ordered Cs$_{2}$Rb$_{0.5}$Na$_{0.5}$Sb [P$\bar{6}$m2] | r2SCAN+SOC | spin splitting ΔE$_{VB}$: 140 meV | spin-orbit-induced spin splitting in the conduction band: 0.00 meV
ordered Na$_{0.5}$Li$_{0.5}$InI$_{2}$ [P2/m] | r2SCAN+SOC | spin splitting ΔE$_{VB}$: 0.00 meV | linear spin-splitting coefficient for holes: 0.00 eV Å | spin-orbit-induced spin splitting in the conduction band: 0.00 meV | SOC-induced spin-splitting parameter α (conduction band): 0.00 eV Å
TiS2 [R-3m] | r2SCAN+SOC | spin splitting ΔE$_{VB}$: 0.00 meV | linear spin-splitting coefficient for holes: 0.00 eV Å | spin-orbit-induced spin splitting in the conduction band: 0.00 meV | SOC-induced spin-splitting parameter α (conduction band): 0.00 eV Å
Rb3BiSc2Se6 [C2/m] | r2SCAN+SOC | spin splitting ΔE$_{VB}$: 0.00 meV | linear spin-splitting coefficient for holes: 0.00 eV Å | spin-orbit-induced spin splitting in the conduction band: 0.00 meV | SOC-induced spin-splitting parameter α (conduction band): 0.00 eV Å
LaTl$_{5}$S$_{4}$ [C2/m] | r2SCAN+SOC | spin splitting ΔE$_{VB}$: 0.00 meV | linear spin-splitting coefficient for holes: 0.00 eV Å | spin-orbit-induced spin splitting in the conduction band: 0.00 meV | SOC-induced spin-splitting parameter α (conduction band): 0.00 eV Å
CaGe2Br6 [C2/m] | r2SCAN+SOC | spin splitting ΔE$_{VB}$: 0.00 meV | linear spin-splitting coefficient for holes: 0.00 eV Å | spin-orbit-induced spin splitting in the conduction band: 0.00 meV | SOC-induced spin-splitting parameter α (conduction band): 0.00 eV Å
BiHSe$_{2}$O$_{6}$ [Cc] | r2SCAN+SOC | spin splitting ΔE$_{VB}$: 2 meV
ordered Hg$_{0.4}$Cd$_{0.6}$Se$_{0.2}$S$_{0.8}$ [I$\bar{4}$m2] | r2SCAN+SOC | spin splitting ΔE$_{VB}$: 7 meV | linear spin-splitting coefficient for holes: 0.44 eV Å | spin-orbit-induced spin splitting in the conduction band: 0.00 meV | SOC-induced spin-splitting parameter α (conduction band): 0.15 eV Å
ZrSrTeO$_{6}$ [P312] | r2SCAN+SOC | spin splitting ΔE$_{VB}$: 0.00 meV | spin-orbit-induced spin splitting in the conduction band: 0.00 meV
TaGaSr$_{4}$O$_{8}$ [Cmmm] | r2SCAN+SOC | spin splitting ΔE$_{VB}$: 0.00 meV | linear spin-splitting coefficient for holes: 0.00 eV Å | spin-orbit-induced spin splitting in the conduction band: 0.00 meV | SOC-induced spin-splitting parameter α (conduction band): 0.00 eV Å
Hf$_{3}$Ba$_{2}$S$_{8}$ [C2/m] | r2SCAN+SOC | spin splitting ΔE$_{VB}$: 0.00 meV | linear spin-splitting coefficient for holes: 0.00 eV Å | spin-orbit-induced spin splitting in the conduction band: 0.00 meV | SOC-induced spin-splitting parameter α (conduction band): 0.00 eV Å
SrKBr$_{3}$ [R$\bar{3}$] | r2SCAN+SOC | spin splitting ΔE$_{VB}$: 0.00 meV | linear spin-splitting coefficient for holes: 0.00 eV Å | spin-orbit-induced spin splitting in the conduction band: 0.00 meV | SOC-induced spin-splitting parameter α (conduction band): 0.00 eV Å